Relaxed structures from a DFT study of interstitial H at the 30° Shockley partial in C (Fd-3m)

They can include metastable forms and reference structures, such as a clean host or a free molecule. Learned potentials proposed many of the starting structures, and made any amorphous part.

The defect in the dipole's cell (C576H, charge +1), relaxed in r2SCAN:
577
Lattice="13.4648 -12.3769 0.6472 12.7765 12.3769 -0.4994 0 0 10.0687" pbc="T T T"
C 7.856 5.918 -0.176
C 10.813 3.852 -0.057
C 16.62 4.383 -0.077
C 12.256 5.909 -0.054
C 16.611 5.914 -0.086
C 9.328 6.43 -0.109
C 18.055 6.431 -0.128
C 9.34 7.983 -0.092
C 9.402 1.783 -0.023
C 13.777 1.8 0.012
C 10.849 2.31 -0.017
C 15.212 2.321 -0.012
C 15.181 3.86 -0.044
C 12.267 4.368 -0.044
C 13.71 6.421 -0.049
C 13.718 7.961 -0.035
C 10.815 8.487 -0.042
C 15.169 8.471 -0.044
C 10.853 10.031 0.007
C 15.192 10.01 -0.007
C 12.327 10.546 0.033
C 8.116 -0.292 0.134
C 12.4 -0.262 0.086
C 9.508 0.237 0.076
C 13.834 0.257 0.066
C 8.142 -1.853 0.206
C 18.38 -4.363 0.307
C 6.736 -3.941 0.312
C 6.734 -2.455 0.303
C 5.28 -4.429 0.374
C 19.854 -3.834 0.376
C 19.855 -2.263 0.355
C 3.85 -1.86 0.468
C 21.374 -1.784 0.585
C 3.883 -0.282 0.561
C 2.502 0.25 0.624
C 2.627 1.815 0.743
C 25.873 -0.264 0.766
C 21.499 -0.237 0.785
C 24.451 0.268 0.8
C 4.129 2.317 0.805
C 4.161 3.863 0.864
C 21.673 2.391 0.976
C 21.684 3.913 1.003
C 5.644 4.358 0.978
C 7.121 6.445 1.046
C 20.224 0.428 1.123
C 20.244 1.903 1.067
C 8.607 3.843 1.139
C 18.79 4.406 1.109
C 18.785 5.929 1.108
C 6.025 -0.437 1.202
C 7.182 1.745 1.155
C 15.953 1.81 1.249
C 8.638 2.295 1.187
C 17.379 2.341 1.198
C 13.003 3.854 1.224
C 17.354 3.877 1.17
C 10.07 4.365 1.179
C 14.45 4.37 1.214
C 10.062 5.913 1.168
C 14.438 5.908 1.205
C 11.526 6.425 1.199
C 15.885 6.422 1.185
C 11.537 7.969 1.217
C 15.889 7.954 1.194
C 13 8.48 1.234
C 14.583 -0.257 1.336
C 18.899 -0.218 1.275
C 11.659 0.251 1.334
C 16.017 0.269 1.305
C 11.594 1.795 1.267
C 13.037 2.313 1.258
C 13.033 10.022 1.277
C 14.491 10.537 1.279
C 11.746 -10.541 1.385
C 13.205 -10.027 1.387
C 13.239 -8.484 1.43
C 14.702 -7.974 1.447
C 13.236 -3.859 1.441
C 13.202 -2.318 1.408
C 10.289 -1.815 1.418
C 14.647 -1.8 1.4
C 10.228 -0.272 1.361
C 7.346 0.203 1.351
C 10.352 -7.958 1.468
C 10.354 -6.426 1.48
C 14.713 -6.43 1.466
C 11.802 -5.912 1.46
C 16.178 -5.919 1.497
C 11.789 -4.374 1.451
C 16.169 -4.371 1.487
C 8.887 -3.882 1.496
C 17.633 -3.849 1.526
C 8.861 -2.345 1.464
C 17.602 -2.301 1.477
C 19.06 -1.753 1.502
C 19.118 -6.452 1.62
C 7.457 -5.936 1.559
C 7.451 -4.416 1.556
C 6.008 -1.909 1.55
C 20.595 -4.364 1.687
C 4.557 -3.917 1.657
C 4.572 -2.393 1.672
C 22.076 -3.868 1.799
C 4.736 0.213 1.794
C 22.109 -2.318 1.857
C 23.604 -1.818 1.92
C 1.781 -0.272 1.864
C 0.361 0.259 1.9
C 23.711 -0.254 2.037
C 22.32 0.298 2.117
C 4.864 1.765 2.059
C 22.376 1.856 2.2
H 20.251 0.346 2.319
C 6.385 2.247 2.304
C 6.385 3.823 2.287
C 20.962 4.418 2.29
C 7.856 5.919 2.341
C 19.512 2.413 2.36
C 19.513 3.916 2.352
C 7.858 4.354 2.357
C 16.624 4.38 2.44
C 16.612 5.913 2.43
C 9.327 6.431 2.408
C 18.058 6.43 2.388
C 9.339 7.985 2.427
C 18.156 0.299 2.523
C 9.394 1.781 2.496
C 13.78 1.799 2.528
C 18.109 1.84 2.459
C 10.846 2.308 2.501
C 15.216 2.319 2.505
C 10.811 3.851 2.461
C 15.184 3.859 2.472
C 12.267 4.367 2.472
C 12.256 5.909 2.463
C 13.711 6.422 2.467
C 13.72 7.963 2.482
C 10.814 8.488 2.476
C 15.174 8.473 2.472
C 10.85 10.033 2.527
C 15.204 10.015 2.507
C 13.911 -10.55 2.631
C 12.407 -0.261 2.601
C 16.753 -0.245 2.592
C 9.469 0.24 2.607
C 13.841 0.256 2.581
C 12.322 10.546 2.551
C 11.043 -10.014 2.672
C 15.385 -10.036 2.656
C 11.068 -8.475 2.708
C 15.423 -8.492 2.706
C 12.52 -7.966 2.699
C 12.528 -6.426 2.714
C 13.983 -5.914 2.719
C 9.618 -4.387 2.742
C 13.972 -4.372 2.71
C 11.058 -3.865 2.71
C 15.427 -3.857 2.723
C 11.027 -2.325 2.678
C 15.393 -2.314 2.684
C 8.119 -1.835 2.727
C 12.463 -1.805 2.655
C 16.844 -1.789 2.691
C 8.025 -0.301 2.661
C 16.899 -7.989 2.756
C 8.184 -6.439 2.794
C 16.911 -6.436 2.775
C 9.629 -5.919 2.752
C 18.383 -5.925 2.842
C 18.381 -4.361 2.826
C 6.717 -3.899 2.833
C 6.701 -2.354 2.824
C 5.278 -4.42 2.891
C 19.857 -3.832 2.896
C 19.861 -2.259 2.882
C 3.885 -1.859 2.982
C 21.393 -1.781 3.116
C 3.988 -0.302 3.064
C 2.549 0.246 3.123
C 25.862 -0.263 3.287
C 24.44 0.271 3.33
C 2.639 1.81 3.254
C 4.134 2.309 3.317
C 21.574 -0.233 3.359
C 4.164 3.86 3.378
C 20.258 0.427 3.519
C 21.677 2.397 3.504
C 21.686 3.916 3.524
C 5.645 4.357 3.494
C 20.257 1.903 3.597
C 18.789 4.406 3.636
C 18.784 5.929 3.627
C 7.121 6.445 3.563
C 7.16 1.738 3.682
C 8.631 2.289 3.707
C 17.376 2.338 3.727
C 8.603 3.84 3.657
C 13.004 3.854 3.74
C 17.353 3.876 3.691
C 10.069 4.363 3.696
C 14.449 4.37 3.73
C 10.061 5.912 3.685
C 14.437 5.907 3.721
C 11.526 6.424 3.716
C 15.884 6.421 3.701
C 11.538 7.968 3.733
C 15.887 7.952 3.712
C 13.001 8.479 3.75
C 18.967 -0.223 3.848
C 11.663 0.251 3.842
C 16.01 0.266 3.833
C 11.596 1.795 3.781
C 15.95 1.809 3.77
C 13.038 2.313 3.774
C 13.036 10.022 3.791
C 14.494 10.537 3.791
C 11.743 -10.541 3.907
C 13.203 -10.026 3.906
C 13.238 -8.484 3.948
C 13.201 -2.318 3.926
C 10.29 -1.815 3.929
C 14.644 -1.8 3.919
C 10.235 -0.271 3.868
C 14.579 -0.257 3.856
C 7.27 0.201 3.936
C 10.353 -7.957 3.988
C 14.702 -7.973 3.964
C 10.355 -6.425 3.998
C 14.713 -6.429 3.983
C 11.802 -5.912 3.978
C 16.178 -5.918 4.014
C 11.789 -4.374 3.969
C 16.169 -4.37 4.004
C 8.887 -3.883 4.006
C 13.236 -3.859 3.959
C 17.635 -3.848 4.045
C 8.863 -2.345 3.975
C 17.606 -2.299 3.999
C 19.078 -1.757 4.039
C 19.118 -6.452 4.137
C 7.457 -5.937 4.068
C 7.451 -4.417 4.062
C 20.595 -4.364 4.207
C 4.553 -3.92 4.178
C 4.562 -2.4 4.207
C 5.983 -1.906 4.16
C 22.076 -3.868 4.321
C 22.108 -2.318 4.385
C 23.603 -1.817 4.445
C 1.792 -0.272 4.368
C 4.657 0.219 4.377
C 0.372 0.259 4.406
C 5.969 -0.434 4.524
C 23.702 -0.252 4.578
C 4.843 1.774 4.588
C 22.278 0.302 4.658
C 22.365 1.858 4.726
C 6.378 2.259 4.824
C 6.381 3.826 4.805
C 20.961 4.42 4.811
C 19.523 2.375 4.9
C 19.517 3.906 4.874
C 7.857 4.355 4.875
C 7.857 5.918 4.858
C 16.61 5.913 4.946
C 9.328 6.43 4.924
C 18.055 6.431 4.904
C 9.342 7.981 4.943
C 9.402 1.783 5.011
C 13.776 1.8 5.045
C 18.112 1.834 4.98
C 10.849 2.31 5.017
C 15.211 2.32 5.022
C 10.813 3.852 4.977
C 15.181 3.86 4.989
C 12.267 4.367 4.989
C 16.62 4.382 4.957
C 12.256 5.909 4.98
C 13.71 6.421 4.984
C 13.719 7.961 4.999
C 10.817 8.486 4.992
C 15.169 8.471 4.99
C 10.857 10.029 5.043
C 15.192 10.01 5.026
C 13.916 -10.55 5.145
C 12.399 -0.262 5.118
C 16.758 -0.246 5.104
C 9.508 0.237 5.11
C 13.833 0.256 5.099
C 18.184 0.295 5.068
C 12.33 10.545 5.067
C 11.04 -10.016 5.194
C 15.388 -10.037 5.17
C 11.067 -8.475 5.227
C 15.425 -8.493 5.221
C 12.52 -7.966 5.217
C 12.528 -6.426 5.232
C 13.983 -5.914 5.236
C 13.972 -4.372 5.227
C 11.056 -3.864 5.227
C 15.427 -3.857 5.24
C 11.024 -2.324 5.195
C 15.391 -2.314 5.2
C 8.142 -1.854 5.24
C 12.459 -1.805 5.172
C 16.841 -1.79 5.208
C 8.116 -0.292 5.167
C 16.9 -7.991 5.271
C 8.182 -6.434 5.312
C 16.911 -6.438 5.291
C 9.627 -5.917 5.269
C 9.615 -4.385 5.259
C 18.38 -4.363 5.344
C 6.736 -3.942 5.345
C 6.734 -2.455 5.336
C 18.383 -5.927 5.359
C 5.28 -4.429 5.407
C 19.855 -3.834 5.417
C 19.853 -2.261 5.403
C 3.85 -1.86 5.501
C 21.377 -1.773 5.641
C 3.884 -0.282 5.594
C 2.502 0.251 5.658
C 25.881 -0.264 5.798
C 24.465 0.268 5.837
C 2.628 1.815 5.777
C 4.129 2.316 5.839
C 21.511 -0.218 5.913
C 4.161 3.863 5.899
C 21.669 2.393 6.031
C 21.683 3.916 6.044
C 5.644 4.358 6.012
C 18.784 4.42 6.147
C 18.781 5.936 6.141
C 7.121 6.443 6.08
C 6.025 -0.437 6.235
C 7.182 1.745 6.189
C 20.23 1.912 6.155
C 8.639 2.295 6.221
C 17.37 2.344 6.24
C 8.607 3.842 6.173
C 17.349 3.881 6.205
C 10.07 4.365 6.213
C 14.449 4.371 6.248
C 10.062 5.912 6.202
C 14.437 5.908 6.238
C 11.526 6.424 6.233
C 15.884 6.423 6.218
C 15.888 7.955 6.228
C 16.002 0.267 6.344
C 11.594 1.795 6.301
C 15.946 1.812 6.284
C 13.036 2.313 6.292
C 13.003 3.854 6.258
C 11.539 7.968 6.251
C 13.001 8.479 6.268
C 13.036 10.022 6.311
C 14.492 10.537 6.313
C 11.753 -10.54 6.421
C 13.208 -10.027 6.421
C 13.2 -2.318 6.442
C 14.642 -1.8 6.434
C 10.228 -0.272 6.394
C 14.575 -0.257 6.369
C 18.888 -0.21 6.359
C 7.346 0.203 6.386
C 11.659 0.252 6.367
C 13.24 -8.484 6.464
C 10.352 -7.956 6.505
C 14.703 -7.974 6.481
C 10.355 -6.425 6.515
C 14.713 -6.43 6.5
C 11.802 -5.912 6.495
C 16.177 -5.92 6.531
C 11.789 -4.374 6.486
C 16.168 -4.372 6.521
C 8.887 -3.881 6.53
C 13.235 -3.859 6.476
C 8.861 -2.344 6.498
C 17.598 -2.303 6.516
C 10.289 -1.815 6.452
C 20.213 0.435 6.495
C 7.456 -5.933 6.594
C 7.451 -4.414 6.59
C 17.631 -3.851 6.562
C 6.008 -1.909 6.584
C 19.055 -1.754 6.55
C 19.118 -6.453 6.655
C 20.596 -4.368 6.722
C 4.556 -3.916 6.69
C 4.572 -2.393 6.705
C 22.079 -3.872 6.834
C 4.736 0.213 6.828
C 22.113 -2.325 6.893
C 1.784 -0.272 6.898
C 0.367 0.259 6.934
C 23.614 -1.822 6.955
C 23.742 -0.256 7.074
C 22.36 0.277 7.137
C 4.864 1.765 7.094
C 22.392 1.857 7.231
C 6.385 2.247 7.338
C 6.385 3.823 7.321
C 20.96 4.428 7.325
C 19.503 2.456 7.396
C 19.502 3.942 7.388
C 7.858 4.354 7.392
C 7.857 5.917 7.376
C 9.328 6.429 7.442
C 18.055 6.436 7.422
C 9.394 1.782 7.531
C 18.095 1.851 7.494
C 10.845 2.308 7.536
C 15.211 2.322 7.539
C 10.811 3.851 7.495
C 15.181 3.861 7.507
C 12.266 4.367 7.507
C 16.62 4.385 7.474
C 12.256 5.909 7.498
C 16.611 5.916 7.464
C 13.711 6.422 7.502
C 9.341 7.981 7.46
C 13.721 7.963 7.516
C 10.816 8.486 7.511
C 15.174 8.473 7.507
C 15.205 10.015 7.542
C 12.404 -0.261 7.636
C 16.726 -0.243 7.625
C 9.469 0.24 7.641
C 13.835 0.257 7.616
C 18.118 0.288 7.569
C 13.777 1.8 7.563
C 10.854 10.029 7.56
C 12.326 10.545 7.586
C 13.915 -10.55 7.665
C 11.051 -10.013 7.706
C 15.387 -10.036 7.69
C 11.072 -8.473 7.742
C 15.424 -8.492 7.741
C 12.522 -7.965 7.733
C 12.529 -6.425 7.749
C 13.971 -4.373 7.744
C 11.058 -3.864 7.744
C 11.026 -2.325 7.712
C 15.388 -2.316 7.718
C 12.461 -1.805 7.689
C 16.833 -1.789 7.725
C 8.025 -0.301 7.696
C 16.899 -7.989 7.79
C 8.184 -6.434 7.828
C 16.911 -6.437 7.809
C 9.629 -5.916 7.786
C 13.983 -5.914 7.753
C 9.618 -4.385 7.776
C 15.425 -3.858 7.757
C 8.119 -1.835 7.762
C 18.383 -5.926 7.876
C 5.277 -4.418 7.926
C 18.381 -4.363 7.86
C 6.716 -3.897 7.867
C 19.857 -3.836 7.929
C 6.701 -2.353 7.858
C 19.86 -2.266 7.909
C 3.885 -1.859 8.017
C 21.398 -1.783 8.14
C 3.989 -0.302 8.099
C 2.549 0.245 8.158
C 20.27 0.433 8.214
C 25.872 -0.264 8.324
C 21.587 -0.226 8.346
C 2.639 1.81 8.288
C 24.456 0.267 8.358
C 4.134 2.309 8.352
C 4.164 3.86 8.413
C 21.681 2.399 8.521
C 5.645 4.356 8.528
C 20.257 1.909 8.568
C 21.689 3.919 8.553
C 7.121 6.444 8.597
C 7.16 1.738 8.717
C 8.632 2.289 8.741
C 8.603 3.84 8.692
C 17.349 3.882 8.725
C 10.069 4.363 8.731
C 18.785 4.42 8.667
C 10.061 5.912 8.719
C 18.781 5.936 8.664
C 15.883 6.422 8.737
C 15.887 7.953 8.747
C 18.961 -0.206 8.792
C 11.595 1.795 8.817
C 15.945 1.812 8.804
C 13.037 2.314 8.809
C 17.37 2.346 8.754
C 13.003 3.854 8.776
C 14.449 4.371 8.765
C 14.437 5.908 8.756
C 11.526 6.424 8.751
C 11.538 7.968 8.768
C 13.001 8.479 8.785
C 13.036 10.022 8.826
C 14.494 10.537 8.827
C 11.751 -10.541 8.938
C 13.207 -10.026 8.94
C 10.235 -0.27 8.903
C 14.572 -0.257 8.892
C 11.662 0.252 8.877
C 15.997 0.267 8.864
C 13.24 -8.483 8.982
C 10.354 -7.954 9.02
C 14.702 -7.973 8.999
C 10.356 -6.424 9.031
C 14.713 -6.429 9.017
C 11.803 -5.911 9.012
C 16.178 -5.918 9.049
C 11.789 -4.374 9.003
C 16.169 -4.37 9.038
C 8.888 -3.881 9.041
C 13.235 -3.859 8.994
C 8.863 -2.344 9.01
C 13.2 -2.318 8.961
C 17.605 -2.296 9.027
C 10.29 -1.815 8.964
C 14.641 -1.8 8.953
C 19.076 -1.746 9.049
C 7.27 0.201 8.97
C 7.457 -5.933 9.103
C 7.451 -4.415 9.097
C 17.635 -3.847 9.077
C 19.118 -6.453 9.171
C 20.595 -4.367 9.238
C 4.552 -3.92 9.214
C 4.562 -2.4 9.243
C 5.983 -1.906 9.195
C 22.077 -3.871 9.351
C 22.109 -2.323 9.407
C 1.793 -0.272 9.406
C 4.657 0.219 9.412
C 0.372 0.258 9.442
C 23.604 -1.819 9.474
C 5.969 -0.434 9.559
C 23.703 -0.254 9.599
C 22.285 0.293 9.639
C 4.843 1.774 9.623
C 22.367 1.854 9.741
C 6.381 3.827 9.839
C 20.963 4.42 9.838
C 6.378 2.259 9.859
C 19.527 2.376 9.884
C 19.52 3.905 9.895
C 7.857 4.355 9.909
C 18.189 0.302 10.049
C 18.115 1.837 10.001
C 16.759 -0.245 10.123
C 13.916 -10.551 10.18
C 11.041 -10.017 10.221
C 15.388 -10.037 10.205
C 11.024 -2.324 10.23
C 15.392 -2.314 10.233
C 12.46 -1.805 10.207
C 16.843 -1.788 10.237
C 11.068 -8.476 10.259
C 15.425 -8.493 10.256
C 12.521 -7.967 10.251
C 16.9 -7.99 10.306
C 8.182 -6.433 10.345
C 12.528 -6.426 10.266
C 16.912 -6.437 10.325
C 9.628 -5.917 10.303
C 13.984 -5.914 10.27
C 9.616 -4.384 10.294
C 13.972 -4.372 10.262
C 11.056 -3.864 10.262
C 15.427 -3.857 10.274
C 18.383 -5.926 10.392
